First-principles data

interstitial O near the interface of amorphous HfO2 on amorphous Al2O3, 4.4 Å into the amorphous HfO2 from interface 2, bonded to 1 Hf + 2 O at charge +2, bonded to 3 Hf at charge -2
functional: HSE06
remark: one site in one model; a metastable level; the glass itself may hold the carrier; not converged with the cell's size; this method missed its lab check; includes rebonding
vertical defect level above the valence band edge of amorphous HfO2, charge state -1 to -2: 2.24 eV
Franck-Condon relaxation energy in charge state -2 after the vertical transition from -1: 1.61 eV
mass-weighted structural difference between the equilibrium geometries in charge states -1 and -2: 5.1 amu^½ Å